Simulation summary

formula  symmetry  functional  result
Zr$_4$C$_2$PS  No. 187  r2SCAN meta-GGA  4d-projected local density of states at the Fermi level per eV per zirconium atom 0.62; 2p-projected local density of states at the Fermi level per eV per carbon atom 0.079; 3p-projected local density of states at the Fermi level per eV per phosphorus atom 0.13; 3p-projected local density of states at the Fermi level per eV per sulfur atom 0.066
Hf2ZrNi  P4/mmm  r2SCAN meta-GGA  5d-projected local density of states at the Fermi level per eV per hafnium atom 0.84; 4d-projected local density of states at the Fermi level per eV per zirconium atom 0.70; 3d-projected local density of states at the Fermi level per eV per nickel atom 0.59
Al$_4$CuPtCa$_2$  No. 38  r2SCAN meta-GGA  3d-projected local density of states at the Fermi level per eV per calcium atom 0.38; 5d-projected local density of states at the Fermi level per eV per platinum atom 0.16; 3d-projected local density of states at the Fermi level per eV per copper atom 0.074; 3p-projected local density of states at the Fermi level per eV per aluminum atom 0.40
Bi$_2$Pt$_2$Pd$_3$  No. 12  r2SCAN meta-GGA  4d-projected local density of states at the Fermi level per eV per palladium atom 0.45; 5d-projected local density of states at the Fermi level per eV per platinum atom 0.52; 6s-projected local density of states at the Fermi level per eV per bismuth atom 0.087; 6p-projected local density of states at the Fermi level per eV per bismuth atom 0.49
ZnAuPt$_2$Sc$_4$  No. 166  r2SCAN meta-GGA  3d-projected local density of states at the Fermi level per eV per scandium atom 0.66; 5d-projected local density of states at the Fermi level per eV per platinum atom 0.21; 5d-projected local density of states at the Fermi level per eV per gold atom 0.11; 3d-projected local density of states at the Fermi level per eV per zinc atom 0.011
La4In3Sn  Pmm2  r2SCAN meta-GGA  5d-projected local density of states at the Fermi level per eV per lanthanum atom 0.84; 4f-projected local density of states at the Fermi level per eV per lanthanum atom 0.057; 5s-projected local density of states at the Fermi level per eV per indium atom 0.009; 5p-projected local density of states at the Fermi level per eV per indium atom 0.32; 5s-projected local density of states at the Fermi level per eV per tin atom 0.006; 5p-projected local density of states at the Fermi level per eV per tin atom 0.11
La2AgIn8  P4/mmm  r2SCAN meta-GGA  5d-projected local density of states at the Fermi level per eV per lanthanum atom 0.52; 4f-projected local density of states at the Fermi level per eV per lanthanum atom 0.14; 4d-projected local density of states at the Fermi level per eV per silver atom 0.074; 5s-projected local density of states at the Fermi level per eV per indium atom 0.087; 5p-projected local density of states at the Fermi level per eV per indium atom 0.29
SnTiIr$_2$  No. 139  r2SCAN meta-GGA  5d-projected local density of states at the Fermi level per eV per iridium atom 0.11; 3d-projected local density of states at the Fermi level per eV per titanium atom 0.25; 5s-projected local density of states at the Fermi level per eV per tin atom 0.003; 5p-projected local density of states at the Fermi level per eV per tin atom 0.070